[DFT-r2SCAN] amorphous InGaZnO4 (cooled at 3 K/ps), O atom (bonded to 1 In and 3 Zn at 2.00 to 2.18 Å), defect-free, quenched sample 5 (remark: such values missed their lab check; a learned potential made the glass): ¹⁷O NMR quadrupolar coupling parameter C_Q = 2.56 MHz, EFG asymmetry parameter η = 0.51
[LAK on r2SCAN geometries] a-Ga-Zn-O (cation ratio Ga:Zn = 1:5), O atom (bonded to 1 Ga and 2 Zn at 1.81 to 2.01 Å), pristine, quenched model 2 (remark: such values missed their lab check; a learned potential made the glass): ¹⁷O NMR quadrupolar coupling parameter C_Q = 4.13 MHz
[DFT-r2SCAN] amorphous indium gallium zinc oxide with an atomic ratio of In:Ga:Zn = 2:1:1, O atom (bonded to 4 In at 2.11 to 2.27 Å), pristine, quenched model 2 (remark: such values missed their lab check; a learned potential made the glass): ¹⁷O NMR quadrupolar coupling parameter C_Q = -2.46 MHz, EFG asymmetry parameter η = 0.12
[DFT-r2SCAN] amorphous In-Zn oxide (In:Zn = 1:3), O atom (bonded to 1 In and 3 Zn; 3.96 Å from the defect) at an O vacancy holding two H (charge 0; as two H on metals; the missing O was bonded to 3 In and 1 Zn; nearest metals In at 2.1 Å, Zn at 2.1 Å, In at 2.2 Å, In at 2.6 Å and Zn at 2.9 Å) (remark: such values missed their lab check; a learned potential made the glass): ¹⁷O NMR quadrupolar coupling parameter C_Q = -2.47 MHz, EFG asymmetry parameter η = 0.71
[HSE06 on r2SCAN geometries] amorphous indium gallium zinc oxide with an atomic ratio of In:Ga:Zn = 3:1:2, O atom (bonded to 3 In and 1 Zn; 2.80 Å from the defect) at an O vacancy holding one H (charge +1; as H on metal; the missing O was bonded to 1 In and 3 Zn; nearest metals Zn at 2.0 Å, In at 2.1 Å, Zn at 2.4 Å, Zn at 2.5 Å and Zn at 3.4 Å) (remark: such values missed their lab check; a learned potential made the glass): ¹⁷O NMR quadrupolar coupling parameter C_Q = -3.11 MHz
[HSE06 on r2SCAN geometries] amorphous indium gallium zinc oxide with an atomic ratio of In:Ga:Zn = 1:3:2, O atom (bonded to 1 In, 1 Ga and 1 Zn at 1.86 to 2.16 Å), pristine, quenched model 3 (remark: such values missed their lab check; a learned potential made the glass): ¹⁷O NMR quadrupolar coupling parameter C_Q = 5.48 MHz
[LAK on r2SCAN geometries] amorphous In-Ga oxide (In:Ga = 3:1), O atom (bonded to 4 In; 3.98 Å from the defect) at an O vacancy holding one H (charge -1; as H on metal; the missing O was bonded to 3 In and 1 Ga; nearest metals Ga at 1.3 Å, In at 1.7 Å, In at 2.6 Å, In at 2.6 Å and In at 3.7 Å) (remark: such values missed their lab check; a learned potential made the glass; metals trap two of the electrons, and in HSE06 such forms are almost never as stable as charge +1): ¹⁷O NMR quadrupolar coupling parameter C_Q = 1.53 MHz
[HSE06 on r2SCAN geometries] amorphous Ga2O3, O atom (bonded to 3 Ga; to 4 Ga without the defect; 3.39 Å from the defect) at interstitial H (charge +1; as a hydroxyl; nearest metals Ga at 2.4 Å, Ga at 2.4 Å, Ga at 2.7 Å, Ga at 2.7 Å and Ga at 2.7 Å) (remark: such values missed their lab check; a learned potential made the glass): ¹⁷O NMR quadrupolar coupling parameter C_Q = -5.09 MHz